Compound; Space group; Method; Electron effective mass [m_e]
Mg6NiMnO8; P4/mmm; r2SCAN+U; 3.20